Computed values

r²SCAN ΔSCF on r²SCAN+rVV10 geometries predicts that a surface Mo atom (bonded to 10 Mo, and to 2 C of the adsorbate; 0.1 Å above the adsorbate-free surface's top heavy atom; one of 4 alike) beside reacted Hf(MeCp)2Me(OMe) (rearranged) on bare Mo(110) surface (coverage 0.65 per nm²) (remark: its lab check passed, but had no case like this; other products may be lower) has a Mo 3d5/2 core-level binding energy relative to EF (calibrated against one experimental peak) of 227.69 eV, a Mo 3d5/2 relative binding energy (substrate line set to zero) of -0.20 eV, a Mo 3d5/2 BE shift from the substrate line (initial-state part only) of -0.10 eV and a final-state (screening) contribution to the Mo 3d5/2 binding energy shift from the substrate line of -0.10 eV.